Calculated properties

crystal  symmetry  functional  result
MgZr$_{8}$  I4/mmm, tetragonal  r2SCAN  magnetic moment 0.00 μB per atom
Li$_{3}$Ni$_{4}$SbO$_{8}$  C2/m, monoclinic  r2SCAN+rVV10  volume 9.2 Å³ per atom